First-principles data

Within r2SCAN+U, CuCo2AuO4 [P-6m2] is found to have an enthalpy of formation of -0.96 eV atom⁻¹.
Within r2SCAN meta-GGA, the (10-11) surface plane of AlGe2Si2As [P3m1] (remark: may be polar) is found to have a surface energy per unit area of 1.29 J m⁻².
Within r2SCAN meta-GGA, Sn3O4 [P42/mbc] is found to have an enthalpy of formation of -1.56 eV atom⁻¹.
CaLuHf2N4 [Imma] was studied in r2SCAN, for the best-conducting or the mean polarisation, where its lowest plasmon energy for the most conductive or the average polarisation equals 1.87 eV.